Within PBEsol+DMFT at 600 K with a fixed double counting, paramagnetic, L21 Co2MnSb (double counting: fixed, kelvin: 600) is found to have a charge gap of the paramagnetic DMFT solution of 0.0 eV, a largest long-time local moment (z component, paramagnetic DMFT) of 3.6 μB and a maximum root-mean-square z component of the instantaneous local moment in DMFT of 3.74 μB.